Simulation summary

Task: estimate the DFT (PBEsol) result for Ga6P2AsSb3 (No. 156) (shear strain of +1.5% between the [0001] and [11-20] directions).
Answer: mean distance to the closest neighbouring atom 2.471 Å, shortest Ga–neighbor distance in the first coordination shell 2.356 Å and longest Ga–X distance (X = first-shell neighbor) 2.654 Å

Task: estimate the DFT (PBEsol) result for rock-salt TiC (under uniaxial strain of +2% in the [001] direction, other dimensions fixed).
Answer: mean distance to the closest neighbouring atom 2.149 Å, shortest Ti–neighbor distance in the first coordination shell 2.149 Å and longest Ti–X distance (X = first-shell neighbor) 2.192 Å

Task: estimate the DFT-LDA result for Pd2AuAg (Fm-3m) (on the lattice of Pd2AuIn).
Answer: mean distance to the closest neighbouring atom 2.746 Å and ⟨d⟩ from the Ag site to its 8 NNs 2.746 Å

Task: estimate the DFT (PBE) result for a nanosheet of NbWMo2S5Se3 (-1% in-plane biaxial strain).
Answer: mean distance to the closest neighbouring atom 2.445 Å, height difference Δz between the highest and lowest atoms 3.498 Å, shortest Mo–neighbor distance in the first coordination shell 2.410 Å and longest Mo–X distance (X = first-shell neighbor) 2.559 Å

Q: What does r2SCAN meta-GGA give for W3Mo5N8 (P-3m1) (-3% uniaxial strain along [1-100], other dimensions held)?
A: The mean distance to the closest neighbouring atom is 2.129 Å, the shortest W–neighbor distance in the first coordination shell is 2.100 Å and the longest W–X distance (X = first-shell neighbor) is 2.226 Å.

Q: What does DFT-LDA give for the niobium titanium carbide NbTi3C4 (No. 166) ((0001)-plane biaxial strain: +2%, cell clamped out of plane)?
A: The mean distance to the closest neighbouring atom is 2.177 Å, the shortest Ti–neighbor distance in the first coordination shell is 2.164 Å and the longest Ti–X distance (X = first-shell neighbor) is 2.189 Å.

Q: What does DFT (PBEsol) give for the vanadium ruthenium nickel silicide VRu2NiSi4 (No. 6) (at the lattice parameters of HfRu2NiSi4)?
A: The mean distance to the closest neighbouring atom is 2.399 Å and the ⟨d⟩ from the V site to its 11 NNs is 2.749 Å.

Q: What does DFT (PBE) give for Ge5Si (No. 156) ((11-20)-plane biaxial strain: +2.25%, cell clamped out of plane)?
A: The mean distance to the closest neighbouring atom is 2.493 Å, the shortest Si–neighbor distance in the first coordination shell is 2.474 Å and the longest Si–X distance (X = first-shell neighbor) is 2.509 Å.

Task: estimate the DFT (PBE) result for the nickel silicide Ni2Si3 (No. 164) (at the lattice parameters of Ni2Ga3).
Answer: mean distance to the closest neighbouring atom 2.390 Å and mean distance between the Si site and its first-shell neighbors 2.646 Å

Q: What does DFT (PBE) give for Sc2PCl3 (No. 123) (at the lattice parameters of Sc2PBr3)?
A: The mean distance to the closest neighbouring atom is 2.670 Å and the mean distance between the Cl site and its first-shell neighbors is 2.675 Å.

Task: estimate the DFT (PBEsol) result for a nanosheet of chromium iodide CrI3 (+3% in-plane biaxial strain).
Answer: mean distance to the closest neighbouring atom 2.709 Å, height difference Δz between the highest and lowest atoms 3.038 Å, shortest Cr–neighbor distance in the first coordination shell 2.709 Å and longest Cr–X distance (X = first-shell neighbor) 2.709 Å

Task: estimate the PBE+D3(BJ) result for Hf2SSe3 (No. 156) ((0001)-plane biaxial strain: +2%, cell clamped out of plane).
Answer: mean distance to the closest neighbouring atom 2.639 Å, shortest S–neighbor distance in the first coordination shell 2.557 Å and longest S–X distance (X = first-shell neighbor) 2.557 Å

Q: What does DFT (PBE) give for CoAgAl (P3m1) (+2.4% biaxial strain in the (0001) plane, other dimensions held)?
A: The mean distance to the closest neighbouring atom is 2.566 Å, the shortest Ag–neighbor distance in the first coordination shell is 2.799 Å and the longest Ag–X distance (X = first-shell neighbor) is 2.873 Å.

Q: What does DFT (PBEsol) give for the Pb-In compound PbIn (No. 166) (at the lattice parameters of HgIn)?
A: The mean distance to the closest neighbouring atom is 3.021 Å and the ⟨d⟩ from the Pb site to its 6 NNs is 3.021 Å.

Q: What does PBE+D3(BJ) give for HfZrCl8 (P2) (+2% biaxial strain in the (100) plane, other dimensions held)?
A: The mean distance to the closest neighbouring atom is 2.390 Å, the shortest Cl–neighbor distance in the first coordination shell is 2.321 Å and the longest Cl–X distance (X = first-shell neighbor) is 2.681 Å.

Task: estimate the DFT (PBEsol) result for ScBi2GaO6 (R3) (-1.5% uniaxial strain along [0001], other dimensions held).
Answer: mean distance to the closest neighbouring atom 2.060 Å, shortest Bi–neighbor distance in the first coordination shell 2.319 Å and longest Bi–X distance (X = first-shell neighbor) 2.466 Å

Q: What does DFT (PBEsol) give for a sheet of BiSbSeTe2 (+3% uniaxial strain along a shortest lattice vector, other dimensions held)?
A: The mean distance to the closest neighbouring atom is 2.981 Å, the height difference Δz between the highest and lowest atoms is 7.020 Å, the shortest Bi–neighbor distance in the first coordination shell is 3.030 Å and the longest Bi–X distance (X = first-shell neighbor) is 3.062 Å.

Q: What does DFT (PBEsol) give for TaNbI8 (P422) (remark: doubtful)?
A: The mean distance to the closest neighbouring atom is 2.912 Å.

Q: What does DFT (PBEsol) give for the Ta-Pt-Al compound TaPtAl2 (No. 26) (under uniaxial strain of +2% in the [001] direction, other dimensions fixed)?
A: The mean distance to the closest neighbouring atom is 2.725 Å, the shortest Ta–neighbor distance in the first coordination shell is 2.756 Å and the longest Ta–X distance (X = first-shell neighbor) is 2.996 Å.

Q: What does PBE+D3(BJ) give for Sn4S4Se3Te (No. 156) (under uniaxial strain of +2% in the [11-20] direction, other dimensions fixed)?
A: The mean distance to the closest neighbouring atom is 2.670 Å, the shortest Se–neighbor distance in the first coordination shell is 2.703 Å and the longest Se–X distance (X = first-shell neighbor) is 2.738 Å.

Q: What does r2SCAN meta-GGA give for the In-Cu compound InCu2 (No. 164) (at the lattice parameters of AgCu2)?
A: The mean distance to the closest neighbouring atom is 2.542 Å and the ⟨d⟩ from the In site to its 12 NNs is 2.731 Å.

Task: estimate the DFT-LDA result for the Hf-Mn compound HfMn2 (No. 194) ((11-20)-plane biaxial strain: +2%, cell clamped out of plane).
Answer: mean distance to the closest neighbouring atom 2.522 Å, shortest Hf–neighbor distance in the first coordination shell 2.817 Å and longest Hf–X distance (X = first-shell neighbor) 3.019 Å

Q: What does DFT (PBE) give for the aluminum indium nitride AlInN2 (No. 115) (at the lattice parameters of ScInN2)?
A: The mean distance to the closest neighbouring atom is 2.101 Å and the ⟨d⟩ from the Al site to its 4 NNs is 2.044 Å.

Q: What does DFT (PBE) give for the Ti-Al compound TiAl5 (No. 12) (at the lattice parameters of NiAl5)?
A: The mean distance to the closest neighbouring atom is 2.728 Å and the ⟨d⟩ from the Ti site to its 12 NNs is 2.762 Å.